Crystal	Symmetry	System	Functional	E$_{ads}$ of H$_{2}$O (HSE06+D4) [eV]
(0001)-oriented Ag$_{2}$MnTeO$_{6}$ surface	P$\bar{3}$1c	slab: large	the study of adsorption in HSE06+D4 (starting from r2SCAN's structures)	-0.64